We ran DFT-r2SCAN on substitutional Co on a Si site at the C54 TiSi2(001)/Si-terminated 3C-SiC(111) coincidence interface (energetically most stable site, solute density 1 per 0.59 nm², commensurate at 3:7 surface cells, rotated through 10.7°, SiC lattice strained by 1.6% and 1%, axes labelled so a < b < c) (remark: an idealized interface, with no sites tried inside the SiC) and found that its minimum Co-Si distance from the solute is 2.28 Å, its minimum Co-Ti distance from the solute is 2.45 Å, its net atomic charge of the Co solute (Bader) is -0.52 e, its Hirshfeld magnetic moment of the Co solute is 0.52 Bohr magnetons and its Co solute Voronoi volume is 13.6 Å3.